Mn3 Se4 [Fd-3m], at the lattice parameters of Ni3Se4
functional: DFT-r2SCAN
mean distance to the nearest neighbour: 2.312 Å
mean distance from the Mn site to its first shell of neighbours: 2.377 Å

Cd1 Cl12 Cs4 Sc2 [R-3m], [11-20]–[1-100] shear strain: +3.38%
functional: DFT-HSE06
mean distance to the nearest neighbour: 2.737 Å
shortest distance from Cs to its first shell of neighbours: 3.538 Å
longest distance from Cs to its first shell of neighbours: 3.989 Å

Pb2Mg6Se4Te3S [Fmm2], -3% biaxial strain in the (001) plane, other dimensions held
functional: DFT-HSE06
mean distance to the nearest neighbour: 2.595 Å
shortest distance from Te to its first shell of neighbours: 2.708 Å
longest distance from Te to its first shell of neighbours: 3.022 Å

S2 Se2 Te2 Ti2 W1 [P3m1], at the lattice parameters of WMo2S2Se2Te2
functional: r2SCAN+rVV10
mean distance to the nearest neighbour: 2.553 Å
mean distance from the Ti site to its 6 nearest neighbours: 2.632 Å

Cu1 Pd1 [P4/mmm], at the lattice parameters of AuCu
functional: DFT-PBEsol
mean distance to the nearest neighbour: 2.691 Å
mean distance from the Pd site to its 12 nearest neighbours: 2.722 Å

Ni1 W4 [I4/m], at the lattice parameters of Fe4Ni
functional: DFT-PBEsol
mean distance to the nearest neighbour: 2.399 Å
mean distance from the W site to its 8 nearest neighbours: 2.444 Å

Se1 Sn2 Te1 [Pmn21], +2.4% [100] uniaxial strain, lateral dimensions fixed
functional: r2SCAN+rVV10
mean distance to the nearest neighbour: 2.845 Å
shortest distance from Sn to its first shell of neighbours: 2.731 Å
longest distance from Sn to its first shell of neighbours: 2.974 Å

As1 Sb2 Te1 [R-3m], at the lattice parameters of Bi2AsTe
functional: DFT-r2SCAN
mean distance to the nearest neighbour: 3.064 Å
mean distance from the Sb site to its 6 nearest neighbours: 3.120 Å

Br6 K2 Ta1 [Fm-3m], at the lattice parameters of K2TaCl6
functional: DFT-r2SCAN
mean distance to the nearest neighbour: 2.732 Å
mean distance from the Br site to its first shell of neighbours: 2.515 Å

C3 Ga4 [R-3m], at the lattice parameters of Al4C3
functional: DFT-r2SCAN
mean distance to the nearest neighbour: 1.957 Å
mean distance from the Ga site to its 4 nearest neighbours: 2.058 Å

PbCdSn2Se4 [I4/mmm], on the lattice of PbCdSn2S4
functional: DFT-r2SCAN
mean distance to the nearest neighbour: 2.803 Å
mean distance from the Se site to its 6 nearest neighbours: 2.887 Å

wurtzite cadmium sulfide, +1% [1-100] uniaxial strain, lateral dimensions fixed
functional: DFT-HSE06
mean distance to the nearest neighbour: 2.558 Å
shortest distance from S to its first shell of neighbours: 2.558 Å
longest distance from S to its first shell of neighbours: 2.563 Å

Cd1 Mo1 N2 [P63mc], -1.5% [0001] uniaxial strain, lateral dimensions fixed
functional: DFT-r2SCAN
mean distance to the nearest neighbour: 2.098 Å
shortest distance from Mo to its first shell of neighbours: 2.074 Å
longest distance from Mo to its first shell of neighbours: 2.126 Å

silver aluminum sulfide [Pna21], +3% [001] uniaxial strain, lateral dimensions fixed
functional: DFT-HSE06
mean distance to the nearest neighbour: 2.348 Å
shortest distance from Ag to its first shell of neighbours: 2.592 Å
longest distance from Ag to its first shell of neighbours: 2.639 Å

La2YNi9 [R-3m], +3.38% shear strain between [0001] and [1-100]
functional: DFT-r2SCAN
mean distance to the nearest neighbour: 2.528 Å
shortest distance from Ni to its first shell of neighbours: 2.389 Å
longest distance from Ni to its first shell of neighbours: 2.638 Å

Cs6BiSbSe6 [R3m], on the lattice of Cs6BiSbTe6
functional: DFT-r2SCAN
mean distance to the nearest neighbour: 3.056 Å
mean distance from the Se site to its first shell of neighbours: 2.629 Å

Mg2 Mn2 S3 Te1 [Cm], 120-degree spiral spin configuration
functional: DFT-PBEsol
mean distance to the nearest neighbour: 2.452 Å

Fe4 Pd3 [I4/mmm], at the lattice parameters of Fe4Co3
functional: DFT-PBEsol
mean distance to the nearest neighbour: 2.382 Å
mean distance from the Pd site to its 8 nearest neighbours: 2.461 Å

Bi1 Lu1 O1 S2 [P4/nmm], at the lattice parameters of CeOBiS2
functional: rev-vdW-DF2
mean distance to the nearest neighbour: 2.472 Å
mean distance from the Lu site to its 4 nearest neighbours: 2.245 Å

Cd1 Hg1 Se1 Te4 Zn3 [Pm], +3% [010] uniaxial strain, lateral dimensions fixed
functional: DFT-r2SCAN
mean distance to the nearest neighbour: 2.656 Å
shortest distance from Hg to its first shell of neighbours: 2.798 Å
longest distance from Hg to its first shell of neighbours: 2.831 Å

Cd1 P4 Se1 Tl4 [R3m], +3.6% [1-100] uniaxial strain, lateral dimensions fixed
functional: DFT-r2SCAN
mean distance to the nearest neighbour: 2.627 Å
shortest distance from Cd to its first shell of neighbours: 2.548 Å
longest distance from Cd to its first shell of neighbours: 2.724 Å

Ca1 Ga2 Se2 Te2 [Cccm], (001) plane strained biaxially by +3.6%, remaining dimensions unchanged
functional: DFT-HSE06
mean distance to the nearest neighbour: 2.640 Å
shortest distance from Se to its first shell of neighbours: 2.455 Å
longest distance from Se to its first shell of neighbours: 2.460 Å

Bi1 Ge2 Sb1 Se6 [Cm], at the lattice parameters of Ge2BiSbTe6
functional: DFT-PBEsol
mean distance to the nearest neighbour: 2.565 Å
mean distance from the Se site to its first shell of neighbours: 3.003 Å

calcium stannate [I4/mcm], at the lattice parameters of SrSnO3
functional: DFT-HSE06
mean distance to the nearest neighbour: 2.158 Å
mean distance from the Ca site to its 8 nearest neighbours: 2.679 Å

Zr3TiNb2Ge4 [Amm2], +2.25% shear strain between [001] and [010]
functional: DFT-r2SCAN
mean distance to the nearest neighbour: 2.630 Å
shortest distance from Zr to its first shell of neighbours: 2.706 Å
longest distance from Zr to its first shell of neighbours: 2.870 Å

Al1 Cd1 Pt6 [P4/mmm], at the lattice parameters of Pt6InAl
functional: DFT-r2SCAN
mean distance to the nearest neighbour: 2.742 Å
mean distance from the Cd site to its 12 nearest neighbours: 2.849 Å

B2 Nb3 [P4/mbm], (001) plane strained biaxially by +2.4%, remaining dimensions unchanged
functional: DFT-r2SCAN
mean distance to the nearest neighbour: 2.267 Å
shortest distance from Nb to its first shell of neighbours: 2.483 Å
longest distance from Nb to its first shell of neighbours: 2.859 Å

β-tungsten trioxide [Pbcn], (001) plane strained biaxially by -3%, remaining dimensions unchanged
functional: DFT-HSE06
mean distance to the nearest neighbour: 1.777 Å
shortest distance from W to its first shell of neighbours: 1.765 Å
longest distance from W to its first shell of neighbours: 2.081 Å

O6 Th1 Ti1 Zr1 [Cm], +1.6% [100] uniaxial strain, lateral dimensions fixed
functional: DFT-HSE06
mean distance to the nearest neighbour: 2.000 Å
shortest distance from Th to its first shell of neighbours: 2.316 Å
longest distance from Th to its first shell of neighbours: 2.378 Å

Mn3 Pd1 Sn4 Y2 [P-4m2]
functional: DFT-r2SCAN
mean distance to the nearest neighbour: 2.789 Å
lattice constant a: 4.359 Å
lattice constant c: 11.81 Å
mean distance from the Sn site to its first shell of neighbours: 2.720 Å

ZrTe5 [Cmcm], +0.75% shear strain between [001] and [010]
functional: r2SCAN+D3(BJ)
mean distance to the nearest neighbour: 2.885 Å
shortest distance from Zr to its first shell of neighbours: 2.962 Å
longest distance from Zr to its first shell of neighbours: 2.998 Å

Mn1 Os4 V5 [P4/mmm], at the lattice parameters of V5MnFe4
functional: DFT-r2SCAN
mean distance to the nearest neighbour: 2.544 Å
mean distance from the Os site to its 8 nearest neighbours: 2.579 Å